| Compound | Symmetry | Method | Result |
|---|---|---|---|
| Rb3BAsP | Cc | r²SCAN+rVV10 | enthalpy of formation -0.52 eV/atom |
| Sr2EuSbO6 | R-3 | DFT (r2SCAN) | ab-plane hole mass 3.2 m₀; hole effective mass along the c axis 3.9 m₀ |